DFT results

Q: What does DFT-r2SCAN give for polar orthorhombic (Pca21) HfO2 with Y on 6.25% of the cation sites, Sc on 6.25% of the cation sites and compensating vacancies on 3.12% of the O sites (stress-free, one quasi-random Hf28Y2Sc2O62 cell, uniform polarization reversal with the polar and spacer layers swapping roles) (remark: the same calculation in r2SCAN+rVV10 missed its lab check; real films switch at far lower fields)?
A: The Ec (intrinsic, max. path slope, forward) is 10.2 MV/cm and the intrinsic Ec from the steepest slope of the path (backward) is 8.4 MV/cm.

Q: What does transition-state theory on RPBE//r2SCAN+rVV10 give for the etch step (*Ge)(*Si)SiCl2 + HCl(g) → (*Ge)SiCl3 + *SiH (HCl breaking the Si-Si back bond; once the site has reacted with 1 Cl2) on Si0.5Ge0.5(100)-(2×1) slab with every dimer atom bonded to a single Cl (surface area of 1.22 nm² per cell) (remark: r2SCAN+rVV10 missed its lab check on barriers; includes the strain of a crowded layer; one random arrangement of the alloy)?
A: The log10 of the rate in s⁻¹ at which a free site reacts over the barrier with the gas at 1 Torr, 25 °C is -35.2, the log10 of the rate in s⁻¹ at which a free site reacts over the barrier with the gas at 1 Torr, 250 °C is -19.0 and the log10 of the rate in s⁻¹ at which a free site reacts over the barrier with the gas at 1 Torr, 600 °C is -10.3.